According to r²SCAN+U, Na2FeRh3O7 in P6_3/mmc has a bulk modulus of 155 GPa.
According to HSEsol, Li4SeS4 in C2/m has a formation energy of -0.86 eV per atom.
According to r2SCAN meta-GGA, NbMnAuSnSi in P2_1/m has a density of 9.41 g/cm³, an energy above competing phases of 183 meV/atom, a cohesive energy of 4.44 eV/atom and a states at Fermi level of 0.48 per eV per atom.
At the r2SCAN meta-GGA level, Mn4N3 in Cmmm shows a largest atomic moment of 3.26 μB, a magnetisation of 0.05 T, a size of the spin polarisation at Fermi level of 12 % and a lead of parallel spins over the best other order of -251 meV per magnetic atom.
According to r²SCAN+U, Co2Fe6VO8(PO4)3 in Pm has a formation energy of -2.01 eV per atom.
According to r2SCAN meta-GGA, Mn3IrCu2 in C2/m has a volume of 13.3 Å³ per atom.
According to HSE06 hybrid DFT, Mg2Sc3TiS8 in R-3m has a calculated least direct gap of 2.10 eV, a density of 2.73 g/cm³ and an energy above competing phases of -1 meV/atom.
According to r2SCAN meta-GGA, Rb2SrBeH6 in Fm-3m has a formation energy of -0.21 eV per atom.
At the r2SCAN meta-GGA level, V3O4 in I4_132 shows a volume of 10.3 Å³ per atom.
At the r2SCAN meta-GGA level, BiThO3 in C2/m shows a calculated band gap of 0.00 eV.
According to the RPA on formation and cohesion (on r²SCAN's orbitals), CoZn in P4/mmm (remark: from ferromagnetic hcp Co) has a formation energy by the RPA of 0.04 eV per atom.
According to HSE06 hybrid DFT, Rb3K11(Se3)(PO4)4 in P1 has a calculated least direct gap of 2.28 eV and a calculated band gap with spin-orbit coupling of 2.10 eV.
At the r²SCAN+U level, RbCuCoO2 in Fmmm shows a calculated band gap of 1.95 eV.
At the r²SCAN+U level, FeSc3O6 in R-3 shows a volume of 11.5 Å³ per atom.
At the HSE06 hybrid DFT level, Lu2Cr6MoN9 in R-3 shows a Young's modulus in HSE06 of 444 GPa, a shear modulus of 184.4 GPa and a bulk modulus in HSE06 of 249 GPa.
According to r2SCAN meta-GGA, CsKCoH3 in P-3 (remark: the magnetic order is undecided) has a magnetic moment of 0.02 μB per atom.
At the r2SCAN meta-GGA level, the (20-21) face of niccolite (NiAs) (NM calculation) shows a surface energy of 0.91 J/m².
At the HSE06 hybrid DFT level, Mn3AgAsTe2 in Imm2 shows a calculated least direct gap of 1.18 eV and a calculated band gap with spin-orbit coupling of 0.91 eV.
According to r2SCAN meta-GGA, TaFeAl2 in P4/nmm (NM calculation) has a density of 8.17 g/cm³, a cohesive energy of 5.06 eV/atom and a states at Fermi level of 0.532 per eV per atom.
At the r²SCAN+rVV10 level, Sr4SnTe5 in I4 shows a volume of 36.3 Å³ per atom.
At the r2SCAN meta-GGA level, the (111) surface of fluorite CdF2 in Fm-3m shows an ionization energy of 8.61 eV. Experimentally, CdF2 (Fm-3m) has an ionisation energy of 11.7 eV (photoemission threshold, UPS).
According to r2SCAN meta-GGA, CsSi in P-43n has a magnetic moment of 0.00 μB per atom.
At the r2SCAN meta-GGA level, Pa2OsAl3 in P6_3/mmc shows a volume of 18.7 Å³ per atom.
At the r²SCAN+U+rVV10 level, FeGeF7 in C222_1 shows a largest atomic moment of 4.08 μB, a magnetisation of 0.00 T and a lead of parallel spins over the best other order of -85 meV per magnetic atom.